Calculated properties

When an AuNi(001) slab (P4/nmm) (6.9 Å film) is calculated with PBEsol+SOC, the density of electronic states g(E) within roughly 0.2 eV on either side of the Fermi level is 1.152 states/eV per atom, the maximum local spin moment is 0.566 μ_B and the maximum absolute site-resolved orbital moment m_orb is 0.058 μ_B. When a CrMoTa4(110) slab (P4/mmm) (8.9 Å film) is calculated with HSE03, the density of electronic states g(E) within roughly 0.2 eV on either side of the Fermi level is 0.684 states/eV per atom. We ran HSE06 on a MoTaN2(11-20) slab (P-6m2) (4.3 Å film) and found that its density of electronic states g(E) within roughly 0.2 eV on either side of the Fermi level is 0.282 states/eV per atom. When CrSi2-type TaGe2 is calculated with HSE06, the density of electronic states g(E) within roughly 0.2 eV on either side of the Fermi level is 0.306 states/eV per atom. We ran r2SCAN on a CsCl-type AgSc(110) slab (9.6 Å film) and found that its density of electronic states g(E) within roughly 0.2 eV on either side of the Fermi level is 0.956 states/eV per atom. We ran HISS on an In2Au5(001) slab (C2/c) (15.0 Å film) and found that its density of electronic states g(E) within roughly 0.2 eV on either side of the Fermi level is 0.257 states/eV per atom. We ran optB88-vdW on a BaGeAs(11-20) slab (P-6m2) (13.7 Å film) and found that its density of electronic states g(E) within roughly 0.2 eV on either side of the Fermi level is 0.252 states/eV per atom. We ran r²SCAN+rVV10 on a Pd5Te(110) slab (C2/m) (9.2 Å film) and found that its density of electronic states g(E) within roughly 0.2 eV on either side of the Fermi level is 0.635 states/eV per atom. When the (010) surface of HfTa5Mn6 (Cmmm) (12.9 Å film) is calculated with PBEsol, the density of electronic states g(E) within roughly 0.2 eV on either side of the Fermi level is 0.739 states/eV per atom, the spin polarisation in the vicinity of the Fermi level is -10.75 % and the maximum local spin moment is 1.523 μ_B. When a CuPd2Zr(001) slab (Pmmn) (9.7 Å film) is calculated with r²SCAN+rVV10, the density of electronic states g(E) within roughly 0.2 eV on either side of the Fermi level is 0.540 states/eV per atom. When a RuMoNbC(11-20) slab (P-6m2) (4.5 Å film) is calculated with PBEsol, the density of electronic states g(E) within roughly 0.2 eV on either side of the Fermi level is 0.911 states/eV per atom. When a (100) film of NiCaCN (about 9 Å thick (on the ordered crystal's own axes), with Sr for the outermost Ca) is calculated with HSE06, the density of electronic states g(E) within roughly 0.2 eV on either side of the Fermi level is 0.344 states/eV per atom. We ran HISS+SOC on the (10-10) surface of AuIn (P63/mmc) (3.7 Å film) (remark: doubtful) and found that its density of electronic states g(E) within roughly 0.2 eV on either side of the Fermi level is 0.392 states/eV per atom. We ran LDA on a PdSrP(100) slab (I4_1md) (8.4 Å film) and found that its density of electronic states g(E) within roughly 0.2 eV on either side of the Fermi level is 0.625 states/eV per atom. We ran r2SCAN on a La5PSb4(001) slab (I4/mmm) (15.9 Å film) and found that its density of electronic states g(E) within roughly 0.2 eV on either side of the Fermi level is 0.086 states/eV per atom. We ran vdW-DF3-opt1 on SnAuNi2 (I4/mmm) and found that its density of electronic states g(E) within roughly 0.2 eV on either side of the Fermi level is 0.573 states/eV per atom. When a Sn2Au3Ge2(001) slab (C2/m) (6.2 Å film) is calculated with HSE06, the density of electronic states g(E) within roughly 0.2 eV on either side of the Fermi level is 0.375 states/eV per atom. When a VHf4C5(001) slab (I4/mmm) (11.2 Å film) is calculated with PBEsol, the density of electronic states g(E) within roughly 0.2 eV on either side of the Fermi level is 0.276 states/eV per atom. We ran LDA on the (100) surface of HfCo2B2 (I4/mmm) (6.8 Å film) and found that its density of electronic states g(E) within roughly 0.2 eV on either side of the Fermi level is 0.748 states/eV per atom. We ran r²SCAN+D3(BJ)-ATM on a Rh9TaPu2(0001) slab (P-3m1) (13.6 Å film) and found that its density of electronic states g(E) within roughly 0.2 eV on either side of the Fermi level is 1.813 states/eV per atom. Experimentally, Ru2ErSi2 (I4/mmm) has an ordered moment of 6.6 μB (for Er). When Ru2ErSi2 (I4/mmm) is calculated with r2SCAN, the density of electronic states g(E) within roughly 0.2 eV on either side of the Fermi level is 1.036 states/eV per atom, the spin polarisation in the vicinity of the Fermi level is -56.93 % and the maximum local spin moment is 2.863 μ_B. When FeZr2Si2 (C2/m) is calculated with PBEsol, the density of electronic states g(E) within roughly 0.2 eV on either side of the Fermi level is 0.555 states/eV per atom, the GH is 105.7 GPa, the polycrystalline Young's modulus (Hill) is 262.4 GPa, the Poisson's ratio (Voigt–Reuss–Hill average) is 0.242, the aggregate compressional wave velocity VP is 7.056 km s⁻¹ and the polycrystalline transverse sound velocity is 4.118 km s⁻¹. When a Sn4Au2Ni(001) slab (C2/m) (17.3 Å film) is calculated with r2SCAN, the density of electronic states g(E) within roughly 0.2 eV on either side of the Fermi level is 0.398 states/eV per atom. When a sheet of TlHgF6 (P-1) (2 layers) is calculated with rev-vdW-DF2 (remark: doubtful: the average over energy may be far from the value at the Fermi level itself, and can even change the other way), the density of electronic states g(E) within roughly 0.2 eV on either side of the Fermi level is 0.579 states/eV per atom. When a (100) film of Zn5Au2Co (about 8 Å thick (on the ordered crystal's own axes), with Pt for the outermost Au) is calculated with HSE06, the density of electronic states g(E) within roughly 0.2 eV on either side of the Fermi level is 0.281 states/eV per atom. We ran rVV10 on Co5InAl4 (P4/mmm) and found that its density of electronic states g(E) within roughly 0.2 eV on either side of the Fermi level is 0.440 states/eV per atom. When an AuZr(101) slab (P4/nmm) (12.2 Å film) is calculated with PBEsol, the density of electronic states g(E) within roughly 0.2 eV on either side of the Fermi level is 0.750 states/eV per atom. When the (100) surface of Ta4Ga2C (Pbam) (10.8 Å film) is calculated with r2SCAN, the density of electronic states g(E) within roughly 0.2 eV on either side of the Fermi level is 0.655 states/eV per atom. When an AuPd4W(110) slab (Pmmm) (9.1 Å film) is calculated with MS-PBEl, the density of electronic states g(E) within roughly 0.2 eV on either side of the Fermi level is 0.599 states/eV per atom. We ran HSE06 on a RhBaTeO6(11-20) slab (P312) (7.8 Å film) and found that its density of electronic states g(E) within roughly 0.2 eV on either side of the Fermi level is 0.204 states/eV per atom, its spin polarisation in the vicinity of the Fermi level is -100 % and its maximum local spin moment is 0.609 μ_B. When the (110) surface of SnHgS2 (P-1) (9.2 Å film) is calculated with r2SCAN, the density of electronic states g(E) within roughly 0.2 eV on either side of the Fermi level is 0.167 states/eV per atom. We ran PBEsol on a Sc5As4Se(110) slab (I4/m) (18.1 Å film) and found that its density of electronic states g(E) within roughly 0.2 eV on either side of the Fermi level is 0.238 states/eV per atom.